Calculated properties

MgSn3Ge4Te8(01-12) surface in #160 by r2SCAN+rVV10 => surface energy 0.36 J/m2
MgSi8C8 in R-3m, (0001) surface by DFT-r2SCAN => surface energy 2.02 J/m2
YMnFe4(111) surface in #216 by DFT-r2SCAN => surface energy 1.68 J/m2
Nb3Ir4In2Sb3(310) surface in #215 by r2SCAN+rVV10 => surface energy 2.24 J/m2
RuIr2ZnGa2Ge2 in Pnn2, (103) surface by DFT-r2SCAN => surface energy 1.56 J/m2
Si16BC14N(100) surface in #25 by DFT-r2SCAN (remark: may be polar) => surface energy 3.06 J/m2
LiAu2Sn(111) surface in #225 by DFT-r2SCAN (remark: perhaps lowered by a distortion) => surface energy 0.55 J/m2
nitratine (sodium nitrate) in #167, (10-14) facet by DFT-r2SCAN => surface energy 0.20 J/m2
Zr8Re in C2/m, (11-1) surface by DFT-r2SCAN => surface energy 1.69 J/m2
CoIrAl6(10-10) surface in #187, spin polarisation off by DFT-r2SCAN => surface energy 1.36 J/m2
Bi4AsO4Te(011) surface in #65 by DFT-r2SCAN (remark: perhaps lowered by a distortion) => surface energy 0.28 J/m2
Ta8O(112) surface in #139 by DFT-r2SCAN => surface energy 2.79 J/m2
Cu4Se3S(10-11) surface in #194 by r2SCAN+rVV10 => surface energy 0.64 J/m2
Ba2GaPSe2 in Pnma, (100) surface by DFT-r2SCAN => surface energy 0.53 J/m2
1T-GeS2 in P-3m1, (0001) surface by r2SCAN+rVV10 => surface energy 0.15 J/m2
MgTa9MoGa(10-11) surface in #158 by DFT-r2SCAN => surface energy 2.51 J/m2
ScMo2C2H in P-3m1, (01-12) surface by DFT-r2SCAN => surface energy 1.82 J/m2
Mo4N3H(20-23) surface in #194 by DFT-PBEsol => surface energy 2.53 J/m2
gallium monoxide(111) surface in #61 by DFT-r2SCAN => surface energy 1.16 J/m2
SrNi2Ge in R-3m, (10-17) surface, no spin by DFT-r2SCAN => surface energy 1.16 J/m2
NaSc3S4(01-18) surface in #166 by DFT-PBEsol => surface energy 0.54 J/m2
Y4NiRh2Pd(10-10) surface in #166, spin polarisation off by DFT-PBEsol => surface energy 1.39 J/m2
Cu2GaO4(0001) surface in #166 by DFT-r2SCAN => surface energy 0.70 J/m2
BeAl3As3Te(110) surface in #31 by DFT-r2SCAN => surface energy 0.59 J/m2